PBEsol on HSE06 geometries gives F on C's site next to Ti on Si's site in 4H-SiC (P63mc) (4H polytype, charge 0, spin 1/2, on the hexagonal site of Si and the quasi-cubic site of C, about Cs symmetry, nucleus: Si with 4 C at 1.87 to 1.90 Å, 3.25 Å from the atom with the most spin, mean of 2 alike) a N↑ − N↓ in the atom's Voronoi cell of 0.001 electrons. r2SCAN on HSE06 geometries gives the (Sc<sub>Hf</sub>–F<sub>O</sub>) defect complex in monoclinic HfO<sub>2</sub> (#14) (charge -1, spin 1/2, on the O site with 3 Hf at a mean 2.08 Å, about C1 symmetry, nucleus: Hf with 7 O at 2.05 to 2.24 Å, 3.39 Å from the atom with the most spin) a N↑ − N↓ in the atom's Voronoi cell of 0.033 electrons. HSE06 gives a Mn<sub>i</sub> center in diamond-cubic Ge (#227) (at the measured lattice, charge +1, spin 2, about C3v symmetry, nucleus: Mn with 10 Ge at 2.46 to 2.89 Å, part of the defect and with the most spin) a N↑ − N↓ in the atom's Voronoi cell of 3.957 electrons, a l = 0 projected spin population in the atom's PAW sphere of 0.026 electrons, a p contribution to the site's PAW-sphere spin magnetisation of 0.024 electrons and an integrated d spin density inside the atomic PAW sphere of 3.770 electrons. PBEsol on HSE06 geometries predicts that the (Sn<sub>Si</sub>–Pt<sub>Si</sub>) defect complex in diamond cubic Si (charge -1, spin 1/2, about C1 symmetry, nucleus: Si with 1 Pt at 2.31 Å and 3 Si at 2.33 to 2.37 Å, 2.31 Å from the atom with the most spin) (remark: not a gapped ground state in this method; sensitive to the k-mesh) has a N↑ − N↓ in the atom's Voronoi cell of 0.072 electrons.